Calculated properties

[r2SCAN] tetragonal Ru₂SrGe₂ [I4/mmm]: width of the hyperbolic energy window = 0.00 eV, CIE 1976 a,b chroma = 2, color coordinate L* = 70, CIELAB a* = -2, b* = 1, minimum ħω_p over polarizations = 2.70 eV